Calculated properties

Formula; Symmetry; Theory; Lowest zone-center optical phonon frequency (negative if imaginary) [cm-1]
K2SrCd2O4; C2/m; MACE-MPA-0 (machine-learned potential); 68.83